First-principles data

compound & space group & system & observed & functional & remark & calculated E$_{gap}$ [eV] \\
\hline
TiNiCuSi$_2$ & I-4m2 & - & - & HISS & - & 0.00 \\
MoTi$_2$SiC$_4$ & P3m1 & - & - & HSE06 & - & 0.00 \\
Ga3AlNAs3 & Pmm2 & - & - & r²SCAN & - & 0.00 \\
LiTiRhPb & F-43m & uniaxial strain ∥ [001]: +0.5% & - & GLLB-SC & - & 1.38 \\
Ca$_6$Ge$_2$O & Fm-3m & with the lattice vectors of Ca$_6$Sn$_2$O & - & TASK & - & 1.17 \\
MoZnAl$_2$ & I4/mmm & - & - & AM05+SOC & - & 0.00 \\
Zn2As2O7 & C2/c & - & - & HSE06 & - & 4.24 \\
AlB$_2$N$_3$ & Imm2 & at 20 GPa & - & HSE06 & - & 4.48 \\
Cs$_2$NaTaSe$_4$ & I-42m & - & - & HSE06 & - & 2.94 \\
InGaAlAs$_3$ & P3m1 & uniaxial strain ∥ [0001]: -3% & - & PBEsol+D3(BJ) & - & 0.37 \\
Mg$_3$ZnO$_4$ & C2/m & at 4.5 GPa & - & HSEsol & - & 5.24 \\
CdSn$_2$Se$_2$Te & P3m1 & +3% (0001) biaxial strain & - & HISS+SOC & - & 0.52 \\
MgHfZrIn & P2/m & - & - & HSE06 & - & 0.00 \\
Mg$_2$ZnAs$_2$ & P3m1 & biaxially strained by -2.25% in the (0001) plane, cell otherwise fixed & - & HSE06 & - & 1.25 \\
Mo$_6$GaSi & Pm-3 & - & - & TPSS & - & 0.00 \\
Ta2TiSnS8 & P-1 & - & - & r2SCAN+rVV10 & - & 0.00 \\
CdI2-type SiS2 & P-3m1 & +3% biaxial strain in the (0001) plane, other dimensions held & - & rVV10 & - & 0.99 \\
RhPdZnAl & P4mm & at 12 GPa & - & r²SCAN & - & 0.00 \\
K$_3$Ta$_2$NbO$_9$ & P-3m1 & - & - & BLYP & - & 1.84 \\
Mg$_2$GeSe$_4$ & I-42m & - & Mg2GeSe4 (orthorhombic, Pnma): band gap 2.02 eV (single crystal) & HSE06 & - & 3.09 \\
Ga$_2$NAs & P3m1 & biaxially strained by +1% in the (0001) plane, cell otherwise fixed & - & HISS & - & 0.00 \\
eta-AuSn4 & Ccce & +1.6% biaxial strain in the (001) plane & - & HSE06 & - & 0.00 \\
BaSn$_2$Te$_3$ & P-3m1 & with the lattice vectors of SrSn$_2$Te$_3$ & - & Hartree-Fock & - & 4.83 \\
Sc$_2$Se$_2$Te & Immm & at 1 GPa & - & PBEsol+SOC & - & 0.36 \\
Y$_3$FeSb & Pm-3m & - & - & OFR2 & - & 0.00 \\
In$_7$P$_5$Sb$_2$ & R3m & - & - & HSEsol & - & 0.00 \\
magnesium sulfide & P4$_2$/mnm & -1% (110) biaxial strain & - & HSE06 & - & 4.50 \\
YSeO$_3$F & P2$_1$/m & - & - & SCAN0 & - & 6.41 \\
Pb3Sn3Se2Te4 & C2/m & - & - & rVV10 & doubtful: the gap is so narrow that the bands may be crossed or inverted & 0.12 \\
SrPtO3 & Cmcm & - & - & HSE06 & - & 2.89 \\
CsRbIn$_2$I$_6$ & Cm & - & - & DSH & - & 4.39 \\
SnGe & C2/m & - & - & MS0 & - & 0.00 \\